Calculated properties

We ran rev-vdW-DF2 on one iodine atom replacing titanium at a lattice site 1.3 Å below the terminating aluminum layer of the gamma-phase TiAl (110) surface (Miller indices refer to the four-atom cell, I relaxes away from the lattice site) (remark: this method missed its lab check on pure metals; metastable, as the impurity lies lower away from the site) and found that its ΔE for host + HI(g) → host with I replacing one Ti + ½ H<sub>2</sub>(g) + Ti(s) is 0.51 eV and its E<sub>seg</sub> (vs. equivalent site 4.2 Å deep, negative when this site is preferred) is -2.13 eV.

When Ti(NMe2)4 adsorbed on fluorinated monoclinic ZrO2(-111), with 18.0 F per nm² (not dissociated, surface concentration 0.75E14 cm-2) is calculated with r2SCAN+rVV10 (remark: the surface is metastable, as it has a lower form; a bond of the surface opens), the shortest interfacial N-Zr bond, adsorbate N to substrate Zr is 2.29 angstrom, the largest Ti-N bond length change upon adsorption is 0.339 angstrom, the largest C-N bond length change upon adsorption is 0.053 angstrom and the largest C-H bond length change upon adsorption is -0.015 angstrom.

When the gas-phase ion-pair formation e⁻ + GeCl2(py) → GeCl(py)⁺ + Cl⁻ + e⁻ (py: pyridine) is calculated with r2SCAN-D4//ωB97X-D3(BJ) (remark: not checked against measurements), the 0 K thermochemical threshold energy is 6.40 eV.

We ran r2SCAN on r2SCAN+rVV10 geometries on an N atom (bonded to N and C, and to Cu of the surface) of intact adsorbed benzotriazole on Cu(111) (clean surface) (coverage 1.14 × 10¹⁴ cm⁻²) and found that its Bader atomic charge q(N) in the electronic ground state is -0.67 e, its Bader atomic charge q(N) in the core-hole final state, hole charge counted is -0.85 e and its number of electrons gained by the adsorbate on core-hole formation from Bader analysis, which overestimates the charge transfer is 0.98.

We ran rev-vdW-DF2 on the CH<sub>3</sub>C(CH)NCCHN* fragmentation step giving CH<sub>3</sub>C(CH)NC* + HCN* on a CoSi(100) slab with an Co/Si mixed termination (remark: this method missed its lab check) and found that its reaction barrier measured from the adsorbed reactant is 1.15 eV.

We ran ωB97X-D3(BJ) on gaseous TeH(OMe)⁻ (doublet, anion of: hydrido(methoxo)tellurium) and found that its Te–H distance (center to ligand) is 1.657 angstrom, its tellurium–oxygen distance is 2.394 angstrom and its H–Te–O interatomic angle is 80 °.

We ran rev-vdW-DF2 on r2SCAN+rVV10 geometries on the reaction Si-O + HF → Si-F + H-O of one molecule with one Si-O bond in B/P co-doped amorphous silica (3 B and 2 P per 14 Si, Si<sub>28</sub>B<sub>6</sub>P<sub>4</sub>O<sub>75</sub> supercell) (attack on the Si of an SiO4 unit at one 1.63 Å bond chosen for a low saddle point, leaving O shared by 2 Si with a bridging angle of 126°) (remark: not checked against measurements; the glass is a bond-switching model) and found that its energy of the pre-reaction complex relative to the gas-phase molecule and the bare glass is -0.18 eV.

We ran transition-state theory on optB88-vdW//r2SCAN+rVV10 on RuO4 adsorbed on a full inhibitor layer of butyltrihydroxysilane (bound by Si(nBu)(OH)3 + H* → SiC4H11O2* + H2O; 2.8 per nm²), less one molecule per cell, on amorphous SiO<sub>2</sub> with 4.1×10¹⁴ OH/cm² (supercell area 1.45 nm², p<sub>gas</sub> = 10 Pa) (remark: not checked against measurements; one patch of a glass that a learned potential made; the slab has a lower form; with estimated vibrations) and found that its log10 of the equilibrium site occupancy (fraction of sites) by the intact molecule at 250 °C, neglecting reactions is -5.1.